DFT results

With DFT-r2SCAN, we obtain for ZnSnSi₄O₁₀ (P4/ncc, no. 130) a formation energy of -2.6 eV per atom. With r2SCAN+rVV10, we obtain for Tl₃Pb₂NpS₆ (C2/m, no. 12) a formation energy of -0.9 eV per atom. With DFT-r2SCAN, we obtain for Hf₂SnN (R3m, no. 160) a formation energy of -1.1 eV per atom. Calculations on CuAlBr₃Cl (P1, no. 1) with r2SCAN+rVV10 yield a formation energy of -1.1 eV per atom. With r2SCAN+rVV10, we obtain for C₁₃H₁₄Cl₂N₂O₂RuS (P1̄, no. 2) a formation energy of -0.2 eV per atom. Calculations on C₁₄H₁₈F₆N₂O₂ (P1̄, no. 2) with r2SCAN+rVV10 yield a formation energy of -0.5 eV per atom. Calculations on K3Po2 (C2/c) with r2SCAN+rVV10 yield a formation energy of -1.0 eV per atom. With DFT-r2SCAN, we obtain for KNaCd₃O₄ (Cm, no. 8) a formation energy of -1.3 eV per atom.